DFT results

crystal & symmetry & system & functional & remark & result \\
\hline
HfO$_2$ & Pca2$_1$ & oxygen vacancy (V$_{O}$), O sublattice position coordinated by 4 Hf atoms, mean separation 2.18 Å, total spin magnetization 1 μB (charge state +1), 0 μB (charge state 0), metastable state of the +1 defect & HISS & - & configuration-coordinate difference ΔQ between the q = +1 and q = 0 equilibrium geometries 3.20 amu^½ Å; maximum ionic displacement between the +1 and 0 charge states 0.11 Å \\
β-Si$_3$N$_4$ & P6$_3$/m & silicon vacancy (V$_{Si}$), spin state with total moment 1 μB for defect charge -3 and 0 μB for defect charge -4 & r2SCAN & an unsure charge correction & configuration-coordinate difference ΔQ between the q = -3 and q = -4 equilibrium geometries 1.14 amu^½ Å; maximum ionic displacement between the -3 and -4 charge states 0.12 Å \\
diamond cubic Si & Fd-3m & S on Si's site next to interstitial N, net spin 0 μB at charge +1 and 1 μB at charge 0 & HISS & depends on the cell's size & configuration-coordinate difference ΔQ between the q = +1 and q = 0 equilibrium geometries 0.52 amu^½ Å; maximum ionic displacement between the +1 and 0 charge states 0.03 Å \\